We ran r2SCAN+rVV10 on one NH3 molecule on suspended monolayer h-BN containing an 16-atom pore of four rings fused as in pyrene, edged by 10 atoms each terminated with one H (the relaxed defect's two sides differ, and one is called the upper, in its physisorption well on the upper side on the way in) and found that its height of its centre of mass above the sheet's mid-plane is 1.02 Å, its lateral distance of its centre of mass from the defect's centre is 1.19 Å, its angle between the line from the molecule's N to the mean of its H and the normal that points away from the sheet is 48 degrees, its Bader charge of the molecule is 0.02 e, its shortest distance from the molecule's N to the sheet's H is 2.42 Å and its longest N-H bond length in the molecule is 1.017 Å.

When one H2 molecule on free-standing monolayer 1H-MoSe2 with O in place of one Se of the upper face (at the top-side physisorption well) is calculated with r2SCAN+rVV10, the height of its centre of mass above the sheet's mid-plane is 3.86 Å, the lateral distance of its centre of mass from the defect's centre is 0.10 Å, the acute angle between the molecule's axis and the sheet's normal is 8 degrees, the Bader charge of the molecule is 0.00 e, the shortest distance from the molecule's H to the sheet's O is 2.40 Å and the H-H bond length in the molecule is 0.746 Å.